First-principles data

Calculations on BaMgInSn2 [I-4m2, tetragonal] with r2SCAN yield a mean Bader charge (Ba) of 1.26 e, a mean Bader charge (Mg) of 1.47 e, a mean Bader charge (In) of -0.25 e and a mean Bader charge (Sn) of -1.24 e. With r2SCAN, we obtain for K2SnTeO6 [R3] an energy above hull of 6 meV/atom, a cohesive energy of 4.10 eV/atom, a density of 4.51 g/cm³ and a formation energy with spin-orbit coupling of -1.665 eV/atom. Calculations on K2HgZnBr6 [R3, rhombohedral] with r2SCAN+rVV10 shifted to the HSE06 gap yield a refractive index at 589 nm (across c) of 2.00 and a refractive index at 589 nm (along c) of 1.79. Calculations on LiScTeS4 [Imma, orthorhombic] with r2SCAN yield a quadrupole coupling size (Sc) of 5.52 MHz, a highest NQR line (Sc) of 1.18 MHz, a field gradient Vzz (Te) of -5.64 ×10²¹ V/m² and a field gradient's asymmetry (Te) of 0.39. Calculations on Ti6InSb [Pm-3] with r2SCAN yield a states at the Fermi level per eV per atom of its element (Ti 3d) of 0.78, a states at the Fermi level per eV per atom of its element (In 5s) of 0.014, a states at the Fermi level per eV per atom of its element (In 5p) of 0.15, a states at the Fermi level per eV per atom of its element (Sb 5s) of 0.007 and a states at the Fermi level per eV per atom of its element (Sb 5p) of 0.074. Calculations on Ag2GaGeTe4 [I-4, tetragonal] with r2SCAN+rVV10 yield a shear modulus of 7.3 GPa, a Young's modulus of 20.7 GPa, a Poisson ratio of 0.42, a density of 5.77 g/cm³, a hydrostatic bulk modulus of 45.4 GPa and a universal anisotropy index of 0.44. Calculations on SrIr2Zn5 [Immm, orthorhombic] with r2SCAN yield an electrons per atom (filled shells, Ir 5d) of 8.7, a band centre from the Fermi level (filled shells, Ir 5d) of -2.40 eV, an electrons per atom (filled shells, Zn 3d) of 10 and a band centre from the Fermi level (filled shells, Zn 3d) of -7.18 eV. Calculations on La2PdAg3 [Pmm2, orthorhombic] with r2SCAN yield a unscreened plasma energy of free electrons of 4.12 eV, a least unscreened plasma energy over polarisations of 3.53 eV, a lowest plasmon of 10.26 eV, a plasmonic quality −ε1/ε2 at 633 nm of 0.47, a sunlight absorbed by an opaque piece of 39 % and a daylight through a 10 nm film of 40 %. With r2SCAN, we obtain for CsNdNb2O7 [P4/mmm] an electrons per atom (filled shells, Cs 5p) of 6.0, a band centre from the valence band top (filled shells, Cs 5p) of -6.68 eV, an electrons per atom (filled shells, Nd 5d) of 1.1, a band centre from the valence band top (filled shells, Nd 5d) of -2.95 eV, an electrons per atom (filled shells, Nb 4d) of 2.5 and a band centre from the valence band top (filled shells, Nb 4d) of -4.00 eV. With r2SCAN, we obtain for Sr3Ni2Cu2As4 [P-3m1, trigonal] a mean interband ε2 from 800 to 2500 nm of 11. With r2SCAN+U+rVV10, we obtain for V(C4O4)(OH)·3H2O [P-1, triclinic] a mean Bader basin volume (V) of 7.9 Å³, a mean Bader basin volume (H) of 1.6 Å³, a mean Bader basin volume (C) of 7.4 Å³ and a mean Bader basin volume (O) of 16.6 Å³. With r2SCAN, we obtain for HoNiGa2 [Cmcm] a unscreened plasma energy of free electrons of 4.04 eV, a least unscreened plasma energy over polarisations of 3.23 eV, a lowest plasmon of 14.59 eV, a plasmonic quality −ε1/ε2 at 633 nm of 0.20, a sunlight absorbed by an opaque piece of 44 % and a daylight through a 10 nm film of 26 %. Calculations on KCr(SO4)2 [P-3, trigonal] with r2SCAN+U yield a field gradient Vzz (K) of 1.94 ×10²¹ V/m², a field gradient's asymmetry (K) of 0.00, a quadrupole coupling size (K) of 2.82 MHz, a highest NQR line (K) of 1.41 MHz, a field gradient Vzz (Cr) of -0.94 ×10²¹ V/m² and a field gradient's asymmetry (Cr) of 0.00. Calculations on CuFe2(P2O7)2 [P21/c] with r2SCAN+U yield a shear modulus of 44.3 GPa, a Young's modulus of 107 GPa, a Poisson ratio of 0.21, a density of 3.24 g/cm³, a hydrostatic bulk modulus of 60.5 GPa and a universal anisotropy index of 0.44. Calculations on Hf2TiNi9 [P4/mmm, tetragonal] with r2SCAN yield a resistivity times mean free path along worst axis of 72.7 ×10⁻¹⁶ Ω m². With r2SCAN, we obtain for La13Mg2 [P-1] a volume of 36 Å³/atom.